Simulation summary

r²SCAN gives Na₅InS₄ (space group P2₁/m, #11) a vibrational free energy at 50 K of 31 meV/atom, a vibrational free energy at 100 K of 28 meV/atom, a vibrational free energy at 200 K of 9 meV/atom, a vibrational free energy at 298 K of -21 meV/atom, a vibrational free energy at 600 K of -155 meV/atom and a vibrational free energy at 1000 K of -392 meV/atom. r²SCAN gives MgSc2O4 (space group Fd-3m) a strongest IR peak position of 332 1/cm, a band strength A of the most intense IR absorption of 4993 km/mol, a sum of infrared (IR) band intensities of 6264 km/mol and a maximum polar LO phonon wavenumber of 700 1/cm.